DFT results

According to PBEsol on r²SCAN+rVV10 geometries, a polar o-phase (Pca21) Hf0.5Zr0.5O2 (010) film with 6 layers of metal ions and vacuum on both sides (polar axis c, Hf and Zr in alternate planes, 2×1 cell, bare, doped with 1 Ge for Hf per 53 Å² cell, dopants in the outermost cation layer) (remark: the same calculation in r2SCAN+rVV10 missed its lab check) has a Ge segregation energy relative to the film centre, negative when favourable of -0.601 eV per Ge.

According to LDA on r²SCAN+rVV10 geometries, a polar o-phase (Pca21) ZrO2 (010) film with 6 layers of metal ions and vacuum on both sides (polar axis c, 2×1 cell, bare, doped with 1 Ge for Zr per 54 Å² cell, dopants in the outermost cation layer) (remark: the same calculation in r2SCAN+rVV10 missed its lab check) has a Ge segregation energy relative to the film centre, negative when favourable of -0.521 eV per Ge.